Task: estimate the r²SCAN result for Cs2HgS in #225.
Answer: E_form -0.86 eV atom⁻¹

Task: estimate the GGA-PBEsol result for BaLa3As3S in #187.
Answer: E_form -1.39 eV atom⁻¹

Task: estimate the SevenNet-l3i5+D3(BJ) (machine-learned potential) result for HgMg7S6Se2 in Cm.
Answer: E_form -1.27 eV atom⁻¹

Task: estimate the GGA-PBE result for YCo6Ni6B6 in #166.
Answer: E_form -0.38 eV atom⁻¹